First-principles data

S (Pnnm) by rev-vdW-DF2 → theoretical minimum vertical band gap 2.075 eV